monoclinic CaGe2SiS5 (Cm) by DFT-PBE -> mean distance between the calcium site and the 6 closest atoms 2.819 Å
monoclinic ordered RbSr0.5Ca0.5Br3 (P21/c) by DFT-PBE -> mean distance between the calcium site and the 6 closest atoms 2.943 Å
monoclinic ZnCaCl4 (P2/m) by PBE+D3(BJ) -> mean distance between the calcium site and the 6 closest atoms 2.709 Å